Al2 In2 N3 P1 in No. 8, uniaxially strained by +1% along [001] by HSE03 → theoretical E_gap 0.33 eV
HgBe3S3Se in R3m, +1% uniaxial strain along [11-20] by HSE06 → theoretical E_gap 2.25 eV
As4 Cd1 Ge2 Zn1 in No. 82 by HSE06 → theoretical E_gap 0.67 eV
Ge1 Sn1 in No. 156, under 4.5 GPa pressure by HSE06 → theoretical E_gap 0.00 eV